Computed values

r²SCAN gives rhombohedral Br9Cs3Cu2 (R-3c) a density of 4.39 g/cm³, an energy above competing phases of 58 meV/atom and a cohesive energy of 2.61 eV/atom.